Simulation summary

DFT (LDA) gives K₂AlGaS₄ [C2] a conduction-band effective mass of 0.41 m_e.